Simulation summary

* Cs$_2$Hg$_3$I$_8$ (010) surface (space group Cm): DFT (r2SCAN) (remark: perhaps lowered by a distortion) specific surface energy 0.07 J m-2
* Cd$_2$Sn$_2$As$_3$P (11$\bar{1}$) surface (space group C2): r2SCAN+rVV10 specific surface energy 0.71 J m-2
* BaGdPd$_2$P$_2$ (10$\bar{1}$4) surface (space group P6$_3$/mmc): DFT (r2SCAN) specific surface energy 0.91 J m-2
* CaPd$_3$Si$_2$ (201) surface (space group C2/m): DFT (r2SCAN) specific surface energy 1.33 J m-2
* fluorite-type ScH$_2$ (111) surface: DFT (r2SCAN) specific surface energy 0.89 J m-2
* V$_2$O$_3$ (111) surface (space group Ia$\bar{3}$): DFT (r2SCAN) (remark: may be polar) specific surface energy 1.14 J m-2
* defect chalcopyrite HgGa$_2$S$_4$ (101) surface (space group I$\bar{4}$): r2SCAN+rVV10 specific surface energy 0.59 J m-2
* Zr$_2$Al$_3$C$_4$ (0001) surface (space group P6$_3$/mmc): DFT (r2SCAN) specific surface energy 1.71 J m-2